Formula; Space group; System; Functional; Remark; Result; measured
Sn₂Sb₂O₅; No. 164; on the lattice of Ge2Sb2O5; LDA; -; density of states at the Fermi level 0.126 states/eV per atom; -
vanadium monoboride; No. 225; -2.25% uniaxial strain along [110]; LDA; -; "density of states at the Fermi level 0.264 states/eV per atom; mean Fermi velocity 4.391 10⁵ m/s; energy relative to the unstrained cell 5.291 meV/atom; uniaxial stress, positive in tension -7.840 GPa"; -
AuAgHg₂; No. 25; -; GGA-PBEsol; -; "density of states at the Fermi level 0.332 states/eV per atom; mean Fermi velocity 11.34 10⁵ m/s"; -
MgCoAu; Amm2; at 5 GPa; GGA-PBE; -; "density of states at the Fermi level 0.719 states/eV per atom; spin polarisation near the Fermi level -51.88 %; largest spin moment on one atom 1.555 μB"; -
lutetium monoselenide; No. 194; -; GGA-PBE; -; "density of states at the Fermi level 0.719 states/eV per atom; mean Fermi velocity 4.324 10⁵ m/s"; -
alpha-elemental iron; -; +0.75% uniaxial strain along [110]; SCAN; -; "density of states at the Fermi level 0.923 states/eV per atom; mean Fermi velocity 3.944 10⁵ m/s; spin polarisation near the Fermi level -52.77 %; largest spin moment on one atom 2.536 μB"; unstrained Fe (Im-3m): ordered moment 2.18 μB (for Fe, net of 3d and 4s parts, neutron diffraction)
CoSb₆Te₂; No. 189; at 1 GPa; r2SCAN+SOC; -; density of states at the Fermi level 0.605 states/eV per atom; -
Sr₂Mn₂ZnBi₃; No. 107; -; GGA-PBEsol; -; "density of states at the Fermi level 0.628 states/eV per atom; spin polarisation near the Fermi level -20.12 %; largest spin moment on one atom 3.473 μB"; -
Pb₂TiRuO₆; No. 225; on the lattice of Ba2TiRuO6; r²SCAN; -; "density of states at the Fermi level 0.251 states/eV per atom; spin polarisation near the Fermi level -100 %; largest spin moment on one atom 1.149 μB"; -
WReTe₄; No. 187; at 3 GPa; r²SCAN; doubtful: the k-mesh, or the interpolation on it, may be too coarse; density of states at the Fermi level 0.640 states/eV per atom; -
Sr₂NbSnO₆; No. 123; at 12 GPa; GGA-PBE; -; density of states at the Fermi level 0.426 states/eV per atom; -
ScNbC₂; No. 166; +1% biaxial strain in the (0001) plane, other dimensions held; vdW-DF-C09; -; "density of states at the Fermi level 0.162 states/eV per atom; mean Fermi velocity 5.306 10⁵ m/s"; -